Compound & Space group & Theory & Remark & Highest zone-center phonon [cm⁻¹] \\
\hline
BePbPSb & Cc & HSE06 & without LO-TO splitting & 586 \\
calcium yttrium oxide Ca$_2$YO$_3$ & P$\bar{3}$m1 & HSE06 & without LO-TO splitting & 453 \\